Calculated properties

PBE gives Co3NiCu (space group R3m) (+0.8% uniaxial strain along [0001]) a near-Fermi-level density of states (DOS, window half-width ≈ 0.2 eV) of 0.898 states/eV per atom, a spin polarisation in the vicinity of the Fermi level of -64.74 % and a maximum spin magnetic moment on a single atom of 1.623 μB.
r²SCAN+rVV10 gives CoZrSi2 (space group Pmn2_1) a near-Fermi-level density of states (DOS, window half-width ≈ 0.2 eV) of 0.428 states/eV per atom.